Computed values

The band of the rock of CH3 bonded to C (mixed with the twist of CH2 bonded to C and Zn; wag of CH2 bonded to C and Zn; the 4th highest in wavenumber of 4 such; 2 modes per cell) at the reacting site after the step ZnEt2 → ZnEt* + Et* on Ru(0001) with no preadsorbed species (lateral cell size 1.0 nm²) was studied in r2SCAN+rVV10 (remark: such values missed their lab check in r2SCAN+rVV10; the product may have lower forms), where its intensity-weighted band centre (harmonic) equals 931 1/cm and its ω_harm (D in place of H) equals 680 1/cm.
Within rev-vdW-DF2, the reaction AlH3(N(CH3)3)* → AlH3* + N(CH3)3* on Ir(111) precovered with 6.8 Cl per nm² (simulation cell of 1.03 nm² in the surface plane) (remark: this method missed its lab check on clean surfaces' barriers; an adsorbed state may be short-lived; it may split as it lands; only an estimate, as no saddle converged) is found to have an activation energy (E_a) relative to the adsorbed reactant state of 1.99 eV.
Co2 cluster on H-terminated Si(111) (one H per top Si atom) (most stable structure found, including reactions with the surface) was studied in r2SCAN+rVV10 (remark: this method missed its lab check; an atom lies within the surface; the lowest form lies wholly beneath the top layer; it reacts with the surface, and a lower structure may well be missing; the reference is hcp Co, though this method puts fcc lower), where its formation energy per atom relative to the bulk metal equals 1.46 eV.
The Ga_Sn–Sb_Sn complex in rutile SnO2 (charge +1, spin 1/2, about Cs symmetry, nucleus: Sn with 6 O at 2.07 Å, 4.66 Å from the atom with the most spin) was studied in r2SCAN on HSE06 geometries (remark: the isotropic part lacks core polarization), where its isotropic ¹¹⁹Sn hyperfine coupling constant A_iso equals 24.8 MHz and its anisotropic ¹¹⁹Sn hyperfine coupling constant b (A∥ = a + 2b) equals 0.54 MHz.
interstitial-type Ga defect near the boundary of non-crystalline HfO2 on non-crystalline In3GaZn2O8 (3.5 Å into the amorphous HfO2 from interface 1, bonded to 5 O at charge +3, bonded to 1 Hf + 3 O at charge +1, Fermi level at the VBM of amorphous In3GaZn2O8, against α-Ga) was studied in HISS (remark: one site in one model; not converged with the cell's size; a hybrid's energy for a metal is a doubtful reference; not checked against measurements), where its formation energy (q = +3) equals -8.88 eV, its formation energy (q = +2) equals -4.87 eV and its formation energy (q = +1) equals -2.03 eV.
The band of the bend of OH bonded to Ga (the higher in wavenumber of 2 such; one mode per cell) at the reacting site before the step O-H* + Si(OEt)4 → O-Si(OEt)3* + EtOH on amorphous InGaZnO4 with 6.9 OH/nm² (lateral cell size 1.2 nm²) was studied in rev-vdW-DF2 (remark: not checked against measurements; one small patch, and a learned potential made the glass), where its infrared band strength per cell for out-of-plane polarisation equals 14 km/mol.
Pt(CH2CHCH2)2 adsorbed on Si-terminated PtSi(011) (axes b < a < c) precovered with 17.7 Pt per nm² (1.58 nm² cell) was studied in optB88-vdW//rev-vdW-DF2 (remark: the same calculation in rev-vdW-DF2 missed its lab check on clean surfaces; the surface itself rearranges; it binds differently on the clean surface), where its adsorption energy penalty vs. the clean surface (positive = weaker binding) equals 0.57 eV.
the gas-phase abstraction VOCl3 + CH3 → VOCl2 + CH3Cl was studied in CCSD(T)//ωB97X-D3(BJ) (remark: the same calculation in ωB97M-V missed its lab check on activation energies; its basis overbinds saddles with such heavy atoms, so the barrier is probably too low), where its enthalpy of activation at 298 K (doublet pathway, from separated reactants) equals 23.3 kJ mol⁻¹.
Within r2SCAN on HSE06 geometries, the F_O–Sr_Hf complex in monoclinic HfO2 (charge 0, spin 1/2, on the O site with 3 Hf at a mean 2.08 Å, about C1 symmetry, nucleus: Sr with 1 F at 2.30 Å and 6 O at 2.31 to 2.47 Å, part of the defect, 2.37 Å from the atom with the most spin) (remark: this charge is never the stable one; the isotropic part lacks core polarization) is found to have an isotropic hyperfine interaction constant A_iso for ⁸⁷Sr of -22.9 MHz and an axial hyperfine constant b(⁸⁷Sr) (with A∥ = a + 2b) of -5.89 MHz.
Within r2SCAN ΔSCF, the B_Ga–Be_i complex in hexagonal GaN (charge 0, atom: Be with 2 N at 1.64 to 1.66 Å, 1 B at 2.00 Å and 1 Ga at 2.09 Å, part of the defect) (remark: such values missed their lab check, which had only other elements; functionals differ on Be's initial-state shifts) is found to have a Be 1s initial-state CLS vs. Be_Ga (q = -1) of 0.31 eV and a Be 1s XPS shift due to final-state effects (referenced to beryllium substituting for gallium in the -1 charge state) of -0.47 eV.
An O atom (neighbours In at 2.03 Å (which has 6 O), In at 2.09 Å (5 O), In at 2.16 Å (6 O)) in indium gallium oxide (amorphous, 3 In per 1 Ga) (melt-quench model no. 7, without defects, 1 eV smearing, energy calibration from the experimental ZnO peak position) was studied in LAK with a full core hole on r2SCAN geometries (remark: not checked against measurements; a learned potential made the glass), where its O K-edge σ_abs at peak 1 of 3 equals 1.12 Mb, its σ_peak (O K-edge, 2nd of 3 peaks) equals 0.73 Mb and its peak absorption cross section σ_peak at the oxygen K edge (3rd peak out of 3) equals 0.43 Mb.
an extra Sb atom in OSG (SiCOH) with a CH3:Si ratio of 1:3 (total cell charge 0, mean over cells of the lowest-energy site) was studied in PBEsol on r2SCAN geometries (remark: not checked against measurements; the glass is a bond-switching model), where its heat of solution relative to bulk Sb equals 2.31 eV and its E_sol (ref. free Sb atom) equals -0.79 eV.